At the HISS level, ZrTi5C6 (space group No. 12) shows a density of states within about 0.4 eV of the Fermi energy of 0.089 states/eV per atom.
According to PET-MAD-S 1.6 (machine-learned potential), Ca_{Sr} in SrMg2Bi2 (space group No. 2) (1/5 substitution) has an energy of substitution of 0.5 eV.
At the r²SCAN+SOC level, HfTiMoCu (space group P4mm) shows a density of states within about 0.2 eV of the Fermi energy of 0.879 states/eV per atom and an average Fermi velocity of 3.581 10⁵ m/s.
At the BEEF-vdW level, a BaTiBi3(10-10) slab (space group No. 194) (slab thickness = 13.0 Å) shows a density of states within about 0.2 eV of the Fermi energy of 0.625 states/eV per atom.
According to BEEF-vdW, the (100) surface of Ti4Nb4Zn (space group I4/mmm) (18.7 Å film) (remark: doubtful: it includes the strain energy of another functional's geometry) has a surface formation energy of 2.2 J m⁻².
At the PBEsol level, Sb substituting for Te in Cd7S3Se2Te2 (space group Imm2) (1 in 4) shows an energy of substitution of 1.5 eV.
According to MS-PBEl, a sheet of AgP2F12 (remark: doubtful: the average over energy may be far from the value at the Fermi level itself, and can even change the other way) has a density of states within about 0.4 eV of the Fermi energy of 0.190 states/eV per atom.
At the rSCAN level, Cr_{Mo} in MoSiC2 (space group No. 115) (25% Cr doping) shows a density of states within about 0.4 eV of the Fermi energy of 0.445 states/eV per atom, a spin polarization near the Fermi level of 5.95 %, a total spin moment ms of the cell of 3.481 μB and a maximum atom-resolved spin moment of 2.647 μB.
According to rVV10, neutral F_{i} in TiPt3Se8 (space group No. 164) (36-atom supercell) has a density of states within about 0.4 eV of the Fermi energy of 0.210 states/eV per atom.
According to PET-OMat-S (machine-learned potential), Pt_{Pd} (next to 4 Cu, 5 Pd and 3 Y) in Y2Pd5Cu5 (space group No. 47) (1/10 substitution) has an energy of substitution of -0.3 eV.
According to optB86b-vdW, Hf3Ti3Ge2Si (space group No. 189) (remark: doubtful: it includes the strain energy of another functional's geometry) has an enthalpy of formation of -0.8 eV per atom.
According to r²SCAN, neutral V_{Al} (12-fold site) in Ti2CoAl2 (space group No. 107) (25-atom supercell) has an average outward displacement of the defect's nearest neighbors of 0.010 Å and a maximum displacement of a host atom from its unrelaxed position of 0.057 Å.